DFT results

Compound  System  Theory  Remark  Result
monoclinic HfO₂  vacancy-assisted diffusion of substitutional Mg on Hf sites, q=-6  HSE  The guest and the vacancy have formal charges of one sign, so they may repel, and be kept together only by the definition  migration energy (Em) parallel to [0 0 1] 2.13 eV; highest solute-jump saddle-point energy Esp 1.82 eV
zinc-blende GaAs  diffusion of interstitial W, q=+2, unpaired electrons: 2  RPA+ on r2SCAN's orbitals  The search reached its limit of time before it had tried every likely hop, so a lower path is likelier than usual; If the spin changes on the way, to 4 unpaired electrons, the barrier in r2SCAN could be as low as 1.17 eV; If the spin changes on the way, to 4 unpaired electrons, the barrier in HSE06 could be as low as 1.24 eV  migration energy for three-dimensional diffusion 1.68 eV